HSE06 run on ZnNiPtO4 (space group Imma) finished: calculated least direct gap = 2.22 eV, calculated band gap with spin-orbit coupling = 2.30 eV
HSE06 run on Hg2PBrCl (space group C2/m) finished: calculated least direct gap = 2.90 eV, calculated band gap with spin-orbit coupling = 2.09 eV, calculated least direct gap with spin-orbit coupling = 2.82 eV
r2SCAN run on SrSbTeO6 (space group P-31c) finished: calculated least direct gap = 0.44 eV, calculated band gap with spin-orbit coupling = 0.19 eV
HSE06 run on TlTcHBr6 (space group P1) finished: calculated least direct gap = 2.28 eV
r2SCAN run on DyTa7O19 (space group P-6c2) (remark: 4f levels left out) finished: calculated least direct gap = 3.80 eV, calculated band gap with spin-orbit coupling = 3.60 eV, calculated least direct gap with spin-orbit coupling = 3.67 eV
r²SCAN+rVV10 run on Ba3Sr2Cl10 (space group R-3m) finished: calculated least direct gap = 5.78 eV
HSE06 run on U3Pt3Sb4 (space group I-43d) finished: calculated least direct gap = 1.22 eV
HSE06 run on CsLiYCl5 (space group C2/c) finished: calculated least direct gap = 6.20 eV, calculated band gap with spin-orbit coupling = 6.20 eV